1. Al₃In₂CuO₈ in Cm, (001) biaxial strain, ε = +0.8%: PBE V/N 11 A^3/atom